orthorhombic NaLuTi2O6 [No. 31] / r2SCAN / lattice thermal conductivity along a at 300 K by the Boltzmann equation in r2SCAN: 3.81 W/(m K) / lattice thermal conductivity along b at 300 K by the Boltzmann equation in r2SCAN: 3.22 W/(m K) / lattice thermal conductivity along c at 300 K by the Boltzmann equation in r2SCAN: 3.33 W/(m K) / free path beyond which half of the heat is carried at 300 K by the Boltzmann equation in r2SCAN: 25.3 nm / mean lattice thermal conductivity with one isotope of each element at 300 K by the Boltzmann equation in r2SCAN: 3.47 W/(m K) / share of the heat-carrying phonons' scattering that is by four-phonon collisions at 300 K by the Boltzmann equation in r2SCAN: 7.8 %